Calculations on a niobium substitutional on silicon in 4H-SiC (P6₃mc) (4H, Si(k) site, q = +1, free-carrier scattering neglected, directionally averaged) with PBEsol (partly with r²SCAN force constants) + T-matrix and Boltzmann transport (remark: the same calculation in r2SCAN missed its lab check on dopants that give free carriers; the defect's scattering is probably a little low; rough, as it's largely extrapolated to long waves; from a small supercell, whose images affect the defect strongly) yield a κ_ph (T = 300 K, n_def = 1 × 10²¹ cm⁻³) of 58.4 W/mK.